Simulation summary

The (001) surface of HfS<sub>2</sub> [No. 227] (t<sub>film</sub> = 7.7 Å) was studied in HLE17, where its ionization potential equals 7.2 eV.

TiW<sub>5</sub>Cu<sub>2</sub> [No. 115] was studied in PBEsol+DMFT, where its largest lasting moment of a d shell in the paramagnet equals 0.226 μB, its largest instantaneous moment of a d shell equals 1.597 μB and its mass enhancement of the quasiparticles equals 1.053.

Pb on the In site (PbIn) in ordered CuIn<sub>0.5</sub>Al<sub>0.5</sub>SSe [No. 1] (1 in every 4 substituted) was studied in PBEsol, where its substitution energy equals 1.2 eV.

Within r2SCAN, O substituting for N (next to 3 In, 1 Sc and 2 Y) in YSc2In3N6 [Cm] (16.7% O) is found to have a lattice constant a of 17.13 Å, a lattice constant b of 3.311 Å, a lattice constant c of 5.785 Å, a mean distance from the doped site to its 6 nearest neighbours of 2.423 Å and a change in volume per atom of 2.044 %.

Sb on the Ge site (SbGe) in Mn<sub>2</sub>Co<sub>3</sub>Ge [No. 164] (1 in every 6 substituted) was studied in MACE-MPA-0 (machine-learned potential), where its substitution energy equals 0.7 eV.

The (001) surface of NiAu<sub>6</sub>Cu<sub>5</sub> [No. 71] (t<sub>film</sub> = 11.9 Å) was studied in PBEsol, where its density of states within about 0.2 eV of the Fermi level equals 0.371 states/eV per atom.

Ta substituting for Nb (site 3 of 3) in Nb3WV2C6 [Pm] (1 in 6) was studied in r2SCAN, where its substitution energy equals -0.1 eV.

Zr on the Ta site (ZrTa) in TaAu<sub>5</sub> [No. 38] (1 in every 6 substituted) was studied in r2SCAN, where its substitution energy equals -1.5 eV.

The (11-20) surface of Fe<sub>2</sub>Co [No. 187] (t<sub>film</sub> = 3.6 Å) was studied in EAM (force field), where its surface energy equals 1.9 J/m².

Within HSE06, the (11-20) surface of Na<sub>5</sub>HCl<sub>4</sub> [No. 166] (t<sub>film</sub> = 5.8 Å) is found to have a calculated smallest direct gap of 3.936 eV.

ordered Pb<sub>2</sub>CdSe<sub>2.5</sub>Te<sub>0.5</sub> [No. 164] was studied in TASK, where its mean electron effective mass equals 0.20 electron masses.

The (110) surface of Li<sub>2</sub>CaBr<sub>4</sub> [No. 12] (t<sub>film</sub> = 12.1 Å) was studied in HISS, where its calculated smallest direct gap equals 6.158 eV.

The (11-20) surface of ZrPd<sub>2</sub>O<sub>6</sub> [No. 162] (t<sub>film</sub> = 10.2 Å) was studied in AM05 (remark: doubtful: it includes the strain energy of another functional's geometry), where its surface energy equals 1.6 J/m².

Fe<sub>4</sub>CoPd<sub>2</sub>Ni [No. 139] was studied in r2SCAN, where its density of states within about 0.4 eV of the Fermi level equals 0.750 states/eV per atom, its spin polarisation near the Fermi level equals -66.59 % and its largest spin moment on one atom equals 3.001 μB.

As measured, CaMoO4 (I41/a) has a = 5.23, c = 11.44 Å. Within PBEsol, scheelite-type CaMoO<sub>4</sub> is found to have a lattice constant a of 5.205 Å and a lattice constant c of 11.30 Å.

Hf on the Zr site (HfZr) in ZrNi<sub>3</sub>Ge<sub>2</sub> [No. 194] (1 in every 6 substituted) was studied in r2SCAN, where its density of states within about 0.4 eV of the Fermi level equals 0.596 states/eV per atom.

Within r2SCAN, Pb on the Rh site (PbRh) in RhFeNi<sub>2</sub>O<sub>6</sub> [No. 146] (1 in every 4 substituted) is found to have a net spin moment of the cell of 29 μB and a largest spin moment on one atom of 3.896 μB.

Within HSE06, the (001) surface of LaVO4 [I41/a] (11.9 Å film) is found to have a calculated smallest direct gap of 4.626 eV.

ZnBi<sub>2</sub>F<sub>12</sub> [No. 2] was studied in LDA (remark: doubtful: it includes the strain energy of another functional's geometry), where its formation energy equals -1.9 eV per atom.

Within HSE06, Ge on the C site (GeC) in KNiAu<sub>3</sub>C<sub>6</sub>N<sub>6</sub> [No. 149] (1 in every 12 substituted) is found to have a calculated widest gap near the Fermi level of 2.777 eV, a calculated gap between filled and empty levels of 2.777 eV, a net spin moment of the cell of 4 μB and a largest spin moment on one atom of 1.768 μB.

The (100) surface of YAuO [No. 129] (t<sub>film</sub> = 3.8 Å) was studied in MACE-MPA-0 (machine-learned potential), where its surface energy equals 0.7 J/m².

In on the Zn site (InZn) (6-fold site) in ScZn<sub>2</sub> [No. 194] (1 in every 24 substituted) was studied in optB88-vdW, where its density of states within about 0.4 eV of the Fermi level equals 0.880 states/eV per atom.

The (100) surface of Pd<sub>4</sub>AuSn [No. 12] (t<sub>film</sub> = 12.5 Å) was studied in rev-vdW-DF2 (remark: doubtful: it includes the strain energy of another functional's geometry), where its surface energy equals 1.7 J/m².

Within HISS, the (010) surface of Ag3Zn3Ga2 [C2/m] (8.5 Å film) is found to have a work function of 4.2 eV.